[r2SCAN] amorphous Cu₄₅P₁₈Pt₁₈Zr₁₉ (remark: a learned potential made the glass): mass density = 9.620 g/cc, average CN = 11.2, avg. bond length = 2.702 Å, E_form = -0.487 eV per atom
[r2SCAN+rVV10] amorphous Hf52Lu43Zr5 oxide (remark: a learned potential made the glass): mass density = 9.119 g/cc, tensile modulus = 139 GPa, average cation CN = 6.24, avg. bond length = 2.165 Å, E_form = -3.75 eV per atom
[r2SCAN with HSE06's shift] amorphous Ge24S50Te26 (remark: a learned potential made the glass): index of refraction at 1550 nm = 2.505
[r2SCAN+rVV10] amorphous Si40Al30P30 oxide (remark: a learned potential made the glass): mass density = 2.465 g/cc, tensile modulus = 74.1 GPa, average cation CN = 4.07, avg. bond length = 1.639 Å, E_form = -2.83 eV per atom